Calculated properties

Compound & Case & Method & Remark & Result \\
\hline
bare Ru(0001) & reaction Et* → CH2=CH2* + H* (ligand's decomposition on a metal; following C2H6 → Et* + H), 1.01 nm² cell & r²SCAN+rVV10 & not checked against measurements & reaction energy, E(products) − E(reactants) -0.28 eV; reaction energy to the product, at the best site found -0.50 eV \\
amorphous SiCN:H dielectric whose H atomic fraction is 39% (represented by Si36N22C28H54) & reaction Si-H + HF → Si-F + H2 of one molecule with one Si-H bond, for cleavage of one typical Si–H bond of length 1.5 Å, Si center bound to 1 H, 1 N and 2 C, departing H bound to 1 Si & rev-vdW-DF2 on r²SCAN+rVV10 geometries & the same calculation in r2SCAN+rVV10 missed its lab check on reaction energies; the glass is a bond-switching model & ΔE_rxn (vs. free molecule + empty glass, by-product removed to the gas phase, negative = favourable) -1.44 eV \\
dissociation of adsorbed Co(CH2CHCH2) into Co* and CH2CHCH2* on Co(0001) & - & optB88-vdW//rev-vdW-DF2 & this method puts whole depositions too far uphill & reaction energy for separately adsorbed reactants and products -0.12 eV \\
Mo(110) (clean surface) & reaction MoO2Cl2 → MoO2Cl* + Cl* at a full inhibitor layer of butanal (bound by butanal → C4H7O* + ½ H2; 5.9 per nm²), less one molecule per cell,, A = 1.54 nm² per cell & r²SCAN+rVV10 & not checked against measurements & reaction energy from the separated reactants to the adsorbed products -1.23 eV \\
Pt(111) whose terrace holds 3.7 Cl atoms per nm² & etch step *PtCl + *Cl → PtCl2(g) (the Pt is an adatom, and takes Cl from the terrace), surface area of 1.07 nm² per cell & r²SCAN+rVV10 & not checked against measurements; its electronic state is in doubt & reaction energy to the adsorbed products, before desorption -0.25 eV; ΔE_r to the lowest-energy adsorbed product found -0.49 eV \\
amorphous TiO2 with 4.1 OH per 100 Å² of surface & reaction O-[C5H13O2Si]* + Hf(NMe2)4 → O-Hf(NMe2)3* + [C5H13O2Si]NMe2* (Hf(NMe2)4 = tetrakis(dimethylamido)hafnium) at a full inhibitor layer of trimethoxy(propyl)silane (bound by Si(nPr)(OMe)3 + H* → SiC5H13O2* + CH4O; 2.0 per nm²), less one molecule per cell,, A = 1.46 nm² per cell & HSE06-D3(BJ)//r²SCAN+rVV10 & not checked against measurements; one patch of a glass that a learned potential made; other bonds change too & reaction energy from the separated reactants to the adsorbed products -0.69 eV \\
AlHCl(a) → AlCl(a) + H(a) on CoAl(110)-Al/Co & - & r²SCAN+rVV10//rev-vdW-DF2 & this method puts whole depositions too far uphill; the slab's lower magnetic state isn't used & reaction energy for separately adsorbed reactants and products -0.13 eV \\
reaction MoCp2(NH)* → MoCp2* + NH* on Mo/N-terminated β-Mo2N(001) & - & optB88-vdW//rev-vdW-DF2 & this method puts whole depositions too far uphill; the program warned about an electronic state & reaction energy for separately adsorbed reactants and products -0.39 eV \\